Within rev-vdW-DF2, AlFI* → AlF* + I* on the Al-terminated Al3Ta(110) surface (remark: the saddle has no imaginary mode on a rigid slab) is found to have a Al-I distance in the transition state (breaking bond) of 4.87 Å, a net Bader charge on the adsorbate in the transition state of -0.98 e and a zero-point correction to the forward barrier of -0.02 eV. the reaction Al(iPr-amd)I* → Al(iPr-amd)* + I* on Al/Ni-terminated NiAl(110) (iPr-amd: N,N'-diisopropylacetamidinate) was studied in rev-vdW-DF2, where its Al-I distance in the transition state (breaking bond) equals 4.06 Å, its magnitude of the transition state's imaginary frequency (rigid slab) equals 16 cm-1, its net Bader charge on the adsorbate in the transition state equals 0.41 e and its zero-point correction to the forward barrier equals -0.01 eV. Within rev-vdW-DF2, the reaction AlClI* → AlCl* + I* on Al-terminated Al3Ti(110) is found to have a Al-I distance in the transition state (breaking bond) of 3.30 Å, a magnitude of the transition state's imaginary frequency (rigid slab) of 27 cm-1, a net Bader charge on the adsorbate in the transition state of -0.82 e and a zero-point correction to the forward barrier of -0.01 eV.